| formula | symmetry | case | theory | calculated band gap Eg [eV] |
|---|---|---|---|---|
| ordered PbS0.6Se0.2Te0.2 | No. 160 | - | r2SCAN meta-GGA | 0.73 |
| TaRh2Al | P4/mmm | -1% uniaxial strain along [110] | DFT (PBEsol) | 0.00 |
| Ge2HfSiO8 | Pmmm | on the lattice of Ge2TiSiO8 | DD-r²SCANH | 4.76 |
| ordered Na0.5Li0.5ScS2 | No. 156 | pressurized to 8 GPa | HSE06 hybrid DFT | 2.23 |
| Ba2AuN | R-3m | - | DFT (PBEsol) | 0.46 |
| SrSc2ZrO6 | No. 123 | - | HSEsol | 2.53 |
| Na2InBO4 | No. 82 | - | DFT-LDA | 2.54 |
| TaRu4Al3 | P4/mmm | - | HISS | 0.00 |